DFT results

SnZrO₃ (Pm-3m) by HSE06@PBE -> calculated bandgap 2.7 eV
Zr₄RuPt₃Si₄ (Pm), +2% strain applied along the [010] axis by GGA-PBE -> average volume per atom 17 Å^3/atom
In₄TeSeS₂, atomically thin sheet, uniaxial ΔL/L_0 = -1% along the in-plane direction orthogonal to a shortest lattice vector by GGA-PBEsol -> conduction-band effective mass 0.21 m₀
ScIn₃N₄ (Pm-3m), (001)-plane biaxial strain: -3% by GGA-PBEsol -> calculated direct gap E_g,dir 1.049 eV
Pb₂ZrTiO₆ (P4mm), (110)-plane biaxial strain: -3.6% by PET-MAD-S 1.6+D3(BJ) (machine-learned potential) -> average volume per atom 13 Å^3/atom
TiHf₃C₃N (R3m), (0001)-plane biaxial strain: +2% by GGA-PBE -> lattice constant a 3.292 Å, length of lattice vector c 31.08 Å, volumetric mass density 10.82 g/cc, nearest-neighbor distance averaged over all atoms 2.271 Å, minimum distance from Ti to its nearest neighbors 2.243 Å, distance from Ti to its farthest first-shell neighbor 2.288 Å
orthorhombic NiGe, (001)-plane biaxial strain: -1% by GGA-PBEsol -> electronic density of states near the Fermi level (within about 0.2 eV) 0.319 states/eV per atom, strain energy 1.740 meV atom⁻¹, avg. in-plane stress (+ = tension) -2.148 GPa
Na₂CuF₄ (P2₁/c), (100)-plane biaxial strain: -1.5% by GGA-PBEsol -> net spin moment 0.1 μB per atom
ScInO₃ (R32) by r²SCAN -> enthalpy of formation -2.8 eV atom⁻¹
Si₄GeSn₃ (P2), (001)-plane biaxial strain: -3% by GGA-PBE -> average volume per atom 25 Å^3/atom
B11 TiCu, under 1.5 GPa pressure by EAM (force field) (remark: without LO-TO splitting) -> top zone-centre optical mode 274 cm-1
WTiV₂Se₈ (C2/m) by GGA-PBE -> net spin moment 0.3 μB per atom
Sb2Te3, sheet, -1% biaxial strain in its plane by HSE06@PBE -> electron affinity (EA) 4.0 eV
Sc2AlN3 (P-3m1), +1% uniaxial strain along [1-100] by GGA-PBEsol -> softest optical mode frequency at q = 0 (negative if unstable) 182.5 cm-1
TaNb3C4 (Pmm2) by MACE-MPA-0 (machine-learned potential) -> Voigt–Reuss–Hill shear modulus 72.45 GPa, polycrystalline Young's modulus (Hill) 201.2 GPa
TiMo₃CN₃ (P3m1) by PET-OMAD-S (machine-learned potential) -> C44 200.0 GPa, ν (Hill average) 0.243, speed of sound (longitudinal, polycrystalline) 8.399 km/s, transverse wave speed c_T in a polycrystalline solid 4.891 km/s, Debye temperature from elastic wave velocities 754.2 K
C (Fd-3m), -2% biaxial strain in the (001) plane by GW (G₀W₀@PBE) -> calculated direct gap E_g,dir 7.327 eV [experiment: unstrained C (diamond, Fd-3m): smallest direct gap = 7.4 eV (300 K)]
diamond-cubic Ge (Fd-3m) by DFT-LDA -> calculated direct gap E_g,dir 0.299 eV
GeC2O6 (C222) by GGA-PBE (remark: doubtful) -> calculated bandgap 3.8 eV
Mg₂SnSe₆Te, atomically thin sheet by HSE -> calculated bandgap 1.6 eV
La₂NiZnO₆ (R-3) by HSE -> calculated bandgap 2.0 eV
TaRuCoAl (P4mm), under 4 GPa pressure by MACE-MPA-0 (machine-learned potential) -> softest optical mode frequency at q = 0 (negative if unstable) 137.7 cm-1
InGa3SeS3 (P3m1) by PET-OMAD-S+D3(BJ) (machine-learned potential) -> softest optical mode frequency at q = 0 (negative if unstable) 25.51 cm-1
Sr₂RuNbO₆ (P4/mmm), +1% strain applied along the [110] axis by PW91 -> electronic density of states near the Fermi level (within about 0.2 eV) 0.238 states/eV per atom, maximum local spin moment 0.876 μ_B
Co₄NiSi₁₀ (C2/m), -2.4% strain applied along the [010] axis by GGA-PBE -> average volume per atom 13 Å^3/atom
VPtS₄ (P2/m) by PBE+D3(BJ) -> net spin moment 0.2 μB per atom
rutile HfO₂ by r2SCANh -> calculated bandgap 5.4 eV [experiment: HfO2 (monoclinic, P21/c): band gap = 5.8 eV]
Pd₂GeSi (P2₁) by GGA-PBEsol -> enthalpy of formation -0.4 eV atom⁻¹
orthorhombic LaInO₃ (Pnma) by PBE0@PBE -> calculated direct gap E_g,dir 4.756 eV
GaNbO4 (Cmmm), +1% biaxial strain in the (001) plane by GGA-PBE -> strain energy 2.000 meV atom⁻¹, avg. in-plane stress (+ = tension) 3.146 GPa
LaAgBiSb (P4/nmm) by MACE-MPA-0 (machine-learned potential) -> enthalpy of formation -0.7 eV atom⁻¹
In₂AlAs₃ (I-4m2) by r²SCAN -> bulk elastic modulus 64 GPa